Crystal  Case  Theory  Remark  Dissociation energy at 0 K [eV]
gas-phase dissociation SbCl3(py)⁻ (in loosely held pieces) → SbCl2(py) + Cl⁻  py: pyridine  ωB97M-V//ωB97X-D3(BJ)  not checked against measurements  1.55
gas-phase dissociation CuCl(NMe3)⁻ (in loosely held pieces) → Cu(NMe3)⁻ (as loosely held pieces) + Cl  -  ωB97M-V//ωB97X-D3(BJ)  not checked against measurements; the ion is at best metastable; a dipole-bound anion wouldn't show in this basis  4.03
the gas-phase dissociation P(SMe)3⁻ → P(SMe)2 + SMe⁻  -  ωB97M-V//ωB97X-D3(BJ)  not checked against measurements  0.94
gas-phase dissociation S(NHMe)(NEtMe)⁺ → S(NEtMe) + NHMe⁺ (rearranged)  -  ωB97M-V//ωB97X-D3(BJ)  not checked against measurements  0.97
gas-phase dissociation W(O)Et4⁻ → W(O)Et3 + C2H5⁻  -  ωB97M-V//ωB97X-D3(BJ)  not checked against measurements  3.92
gas-phase dissociation TaCl3(OiPr)2⁺ → TaCl2(OiPr)2⁺ + Cl  -  ωB97M-V//ωB97X-D3(BJ)  not checked against measurements  0.54
gas-phase dissociation Pt(CO)2(PMe3)⁺ → Pt(CO)2⁺ + PMe3  -  ωB97M-V//ωB97X-D3(BJ)  not checked against measurements; far from the other functionals  3.18
gas-phase dissociation SiF3(hmds)⁺ → SiF3⁺ + hmds  hmds: bis(trimethylsilyl)amido  ωB97M-V//ωB97X-D3(BJ)  not checked against measurements  5.44
gas-phase dissociation W(O)Et4⁺ (rearranged) → W(O)Et3 + C2H5⁺  -  ωB97M-V//ωB97X-D3(BJ)  not checked against measurements  2.86
gas-phase dissociation Pt(CO)3(CNMe)⁻ (in loosely held pieces) → Pt(CO)3 + CNMe⁻ (as loosely held pieces)  CNMe: methyl isocyanide  ωB97M-V//ωB97X-D3(BJ)  not checked against measurements  1.79
gas-phase dissociation La(OH)(OEt)2⁺ → La(OH)(OEt)⁺ + OEt  -  ωB97M-V//ωB97X-D3(BJ)  not checked against measurements; a structure keeps a stray imaginary mode  1.22
gas-phase dissociation PdCp2⁺ → PdCp + Cp⁺  -  ωB97M-V//ωB97X-D3(BJ)  not checked against measurements; a structure keeps a stray imaginary mode  4.61
the gas-phase dissociation NbO(OH)(OiPr)2⁻ → NbO(OH)(OiPr) + OiPr⁻  -  ωB97M-V//ωB97X-D3(BJ)  not checked against measurements  3.02
gas-phase dissociation FeCpEt(CO)2⁺ → FeCpEt(CO)⁺ + CO  -  ωB97M-V//ωB97X-D3(BJ)  not checked against measurements  0.65
gas-phase dissociation NiMe2(cod)⁺ (rearranged) → NiMe(cod) + CH3⁺  cod: 1,5-cyclooctadiene  ωB97M-V//ωB97X-D3(BJ)  not checked against measurements  6.49
the gas-phase dissociation ScH(tBu)2⁺ → Sc(tBu)2⁺ (rearranged) + H  -  ωB97M-V//ωB97X-D3(BJ)  not checked against measurements  1.39